DFT (LDA) run on ilmenite-type MgSnO3 in R-3, rhombohedral finished: CBM effective mass = 0.30 mₑ